r2SCAN+D3(BJ)-ATM gives orthorhombic BaZnCdO3 (#44) a mean electronic relative permittivity of 4.597 and a long-wavelength refractive index (mean over directions) of 2.144.